Computed values

1. wurtzite aluminum nitride, defect pair of a Sc substitutional on Al and a Si substitutional on Al (Sc_Al–Si_Al), charge +1, atom: Sc with 4 N at 2.03 to 2.09 Å, part of the defect: HSE06 ΔSCF on r²SCAN geometries (remark: such values missed their lab check, which had only other elements) Sc 2p XPS chemical shift vs. Sc on the Al site (q = 0) 0.65 eV
2. reactant complex of the gas-phase ligand exchange Rh(Me-amd)(CO)2 + Zn(C2H5)2 → Rh(C2H5)(CO)2 + Zn(Me-amd)(C2H5), singlet; Me-amd: N,N'-dimethylacetamidinate: PBE0-D3(BJ)//ωB97X-D3(BJ) (remark: not checked against measurements) 298 K enthalpy referenced to the isolated reactants -42.5 kJ/mol
3. the intermediate in the aqueous cleavage of the Ge-Ge bond of GeH2(GeH3)-GeH3 (a cluster model of germanium) by water, 6 further explicit waters, in pure water, direct path with no adduct; at this point: with the bond broken and a new group on the center: ωB97M-V/SMD//B3LYP-D4 charge of the central Ge in Knizia's intrinsic atomic orbital scheme 0.67 e, net atomic charge of the leaving Ge from IAO population analysis -0.28 e, Ge-O Wiberg bond order (new bond) 0.60
4. zirconium disilicide (ZrSi2) (space group Cmcm), Mo interstitial (Mo_i): PBEsol on r²SCAN geometries (remark: not checked against measurements) E_sol(Mo) vs. bulk Mo 1.59 eV
5. amorphous phase of Ga2O3, reaction Ga-O + HCl → Ga-Cl + H-O of one molecule with one Ga-O bond, at one 1.79 Å bond picked for a low transition state and for a low product, with the attacked Ga bonded to 4 O, and the leaving O to 2 Ga at an angle of 103° to the bond, before the molecule comes: r²SCAN+rVV10 (remark: a learned potential made the glass) Bader charge on Ga at the site of attack 1.90 e, q_Bader(leaving O) -1.23 e
6. amorphous oxide of Ga and Zn in the atomic ratio 5:1, Ga atom (bonded to 5 O; 3.45 Å from the defect) at an O vacancy with one H 2.1 Å away (charge -1; as H on metal; the missing O was bonded to 3 Ga; the metals nearest to the vacant site are Ga at 1.5 Å, Ga at 1.7 Å, Ga at 2.5 Å, Ga at 3.5 Å and Zn at 3.5 Å): DFT-r2SCAN (remark: not checked against measurements; a learned potential made the glass; metals trap two of the electrons; without the cell's charged background, about 0.2 eV higher per unit of positive charge; with the core hole its sign may differ) Ga 1s binding energy shift without final-state effects, relative to the Ga average in the defect-free film -0.45 eV, initial-state Ga 1s core-level shift (CLS) from the same atom's binding energy in the pristine structure -0.25 eV
7. surface-hydroxylated α-Al2O3(1-102) with both non-bridging (4.1 nm⁻²) and bridging (4.1 nm⁻²) OH, band of the O-H stretch of OH bonded to Al and Hf (the lower in wavenumber of 2 such; one mode per cell) at the reacting site after the step O-H* + HfCl4 → O-HfCl3* + HCl, 1.2 nm² cell: DFT-PBEsol (remark: not checked against measurements; the product may have lower forms) surface-normal component of the infrared intensity per cell 0.4 km/mol
8. niobium nitride (NbN) (space group P-6m2), Ir solute, rich limits set by the pure elements or spontaneous vacancies, ignoring other compounds: PBEsol on r²SCAN geometries (remark: the same calculation in r2SCAN missed its lab check) equilibrium activation energy Q for diffusion via Nb vacancies in the Nb-rich limit, measured from its lowest-energy site 5.79 eV, activation energy for N-vacancy-mediated diffusion at equilibrium under Nb-rich conditions, referenced to the most stable site 6.55 eV, activation energy for Nb-vacancy-mediated diffusion at equilibrium under N-rich conditions, referenced to the most stable site 3.13 eV, equilibrium activation energy Q for diffusion via N vacancies in the N-rich limit, measured from its lowest-energy site 14.54 eV
9. rhombohedral barium titanate (space group R3m), Co interstitial (Co_i): DD-RSH-CAM (remark: a lower state may be missing; less sure for a partly filled d or f shell; this method missed its lab check) (3+/2+) CTL above the VBM 1.98 eV, (3+/2+) CTL below the CBM 3.21 eV, (2+/+) CTL above the VBM 3.90 eV, (2+/+) CTL below the CBM 1.29 eV, (+/-) CTL above the VBM 4.15 eV, (+/-) CTL below the CBM 1.04 eV
10. O vacancy with added H and F near the interface of monoclinic HfO2(001) on amorphous SiO2, 0.7 Å into the monoclinic HfO2 from interface 1: DFT-HSE06 (remark: one site in one model; not checked against measurements) H + F binding energy vs. free atoms, positive when bound, at fixed charge state +2 8.14 eV, H + F binding energy vs. free atoms, positive when bound, at fixed charge state +1 6.96 eV, H + F binding energy vs. free atoms, positive when bound, at fixed charge state 0 9.29 eV, binding energy (positive if bound) relative to a free H atom and a free F atom (Fermi level at the VBM of monoclinic HfO2) 8.14 eV, binding energy (positive if bound) relative to a free H atom and a free F atom (Fermi level at mid-gap of monoclinic HfO2) 8.14 eV, binding energy (positive if bound) relative to a free H atom and a free F atom (Fermi level at the CBM of monoclinic HfO2) 9.29 eV
11. Si0.5Ge0.5(100), with OH on each dimer's Si and H on its Ge, on alternate sides of the row, band of the O-H stretch of hydrogen-bonded OH bonded to Si (2 modes per cell) at the reacting site after the step O-H* + MoO2Cl2 → O-MoO2Cl* + HCl, 1.2 nm² cell: rev-vdW-DF2 (remark: one random arrangement of the alloy; the product may have lower forms) intensity-weighted harmonic frequency ΣI_iω_i/ΣI_i 3539 1/cm
12. Au_2 on F-terminated TiN(111), F filling every site of the next N layer, lowest form found, unreacted with the surface: RPBE (remark: the same calculation in r2SCAN+rVV10 missed its lab check; an idealized termination) ΔE per atom relative to bulk metal 1.40 eV, average energy per atom needed to remove all atoms of the cluster from the surface to vacuum as free atoms 1.06 eV
13. Br-covered Rh(111) at a coverage of 4.0 Br atoms/nm², starting from the clean surface, 0.75 nm² cell: r²SCAN+rVV10 (remark: from a provisional projection; r2SCAN+rVV10's magnetism here may be an artefact) mean ICOHP in the starting surface of the rhodium–rhodium back bonds that remain intact, surface Rh subsequently bonded to 1 added Br -1.27 eV, mean ICOHP per intact Rh–Rh back bond in the modified surface, surface Rh carrying 1 added Br -1.21 eV
14. the reaction Ru(Me-amd)2(CO)2* → Ru(Me-amd)(CO)2* + Me-amd* on Al-terminated RuAl(100) precovered with 13.6 H per nm², 1.61 nm² cell, Me-amd: N,N'-dimethylacetamidinate: RPBE//rev-vdW-DF2 (remark: the barrier may be far too high, as the path may not begin at the reactant's lowest pose; DFT didn't follow the whole path) activation barrier relative to the adsorbed reactant 0.98 eV
15. wurtzite zinc oxide, Rh substitutional on Zn (Rh_Zn), charge +2, spin 1/2, about Cs symmetry, nucleus: O with 1 Rh at 1.89 Å and 3 Zn at 2.06 to 2.11 Å, 1.89 Å from the atom with the most spin: r²SCAN on HSE06 geometries electric quadrupole interaction constant eQV_zz/h of O-17 -7.62 MHz, local spin population from Voronoi analysis 0.087 electrons
16. rutile tin dioxide, Mg substitutional on Sn (Mg_Sn), net spin 2 μB at charge 0 and 1 μB at charge -1: DFT-r2SCAN (remark: the spin is unsure; a lower electronic state was found; depends on the cell's size; such barriers missed their lab check, and real ones can be far lower) Marcus activation energy for electron capture by the defect in charge state 0 1.56 eV, classical barrier to hole trapping by the defect in charge state -1, from configuration-coordinate curves 0.06 eV, hole capture barrier from Marcus theory (initial charge state -1) 0.06 eV
17. (-111) facet of monoclinic HfO2 hydroxylated to 2.3 terminal and 2.3 bridging OH sites per nm², band of the symmetric Mo-O stretch of O bonded to Hf and Mo (one mode per cell) at the reacting site after the step O-MoO2Cl* + H2O → O-MoO2(OH)* + HCl (earlier: MoO2Cl2 binds at O-H and loses Cl as HCl), 1.3 nm² cell: DFT-PBEsol (remark: the product may have lower forms) average length of the bonds undergoing the stretching vibration 1.765 Å
18. m-HfO2 (-111) slab in vacuum (P21/c, 6 cation layers), with 2 H2O taken up on each face, doped with 2 Al for Hf and 1 O vacancy per 44 Å² cell, dopants in the second cation layer: r²SCAN+rVV10 (remark: not checked against measurements) energy to dissolve Al from α-alumina, with the displaced host cations forming monoclinic HfO2 1.186 eV per Al
19. an adatom of Al on free-standing monolayer 1T-SnS2: DFT-HSE06 (remark: depends on the cell's size; the adatom has sunk in, nearly as a split interstitial; the same atoms are lower as another defect; a charge is only barely stable; such values missed their lab check) (0/-) CTL above the VBM 2.46 eV, (0/-) CTL below the CBM 0.06 eV, charge-state transition energy E(0/-1) on the absolute vacuum scale -4.98 eV
20. NbC (space group Fm-3m), Ag migration by the vacancy mechanism, on Nb's site, paired with a vacancy of Nb, rich limits set by the pure elements or spontaneous vacancies, ignoring other compounds: optB86b-vdW on r²SCAN geometries (remark: the same calculation in r2SCAN missed its lab check; an upper bound; diffusion in real samples may be far faster) Q with thermal equilibrium vacancies (Nb-rich limit) 6.81 eV, Q with thermal equilibrium vacancies (C-rich limit) 6.69 eV
21. hydrogen-terminated germanium (110) with one Ge-H bond per top-layer atom, etch step (*Ge)(*GeH)2GeBr + HF(g) → (*Ge)(*GeH)GeBrF + *GeH2 (HF breaking the Ge-Ge chain bond), 1.36 nm² cell: r²SCAN+rVV10 newly formed Ge–F bond distance in the product state 1.79 Å, newly formed Ge–H bond distance in the product state 1.56 Å
22. amorphous phase of Si4O5N2, reaction Si-O + H2 → Si-H + H-O of one molecule with one Si-O bond, at one 1.63 Å bond picked as typical, with the attacked Si bonded to 2 O and 2 N, and the leaving O to 2 Si at an angle of 152° to the bond: r²SCAN+rVV10 (remark: not checked against measurements; a learned potential made the glass) energy of the pre-reaction complex relative to the gas-phase molecule and the bare glass -0.14 eV
23. aqueous [As(H2PO4)2(OH)], trigonal pyramidal, singlet, ligand bound by 2 phosphoryl O, protonated at phosphoryl O ×4; ligand, in any protonation state: phosphate: B3LYP-D4/C-PCM with no outer waters bond distance d(O–H) for the H with the most positive atomic charge 0.975 Å, vibrational ZPE 240.7 kJ/mol, coordination number of arsenic 3
24. atomic Si adsorbed on Si-terminated Mo3Si(110) precovered with 5.9 O per nm², 1.35 nm² cell: rev-vdW-DF2 net charge of the adsorbed species by Bader analysis -0.08 e, adsorption-induced work function change 0.02 eV, highest-frequency harmonic mode of the adsorbate 318 1/cm